DFT results

| Formula | Theory | Remark | Standard deviation over sites of the filled Kohn-Sham level of H (charge -1) [eV] |
|---|---|---|---|
| H_i in a-InGaZnO₄ | HISS | a learned potential made the glass; leaves out levels buried in the valence band | 0.25 |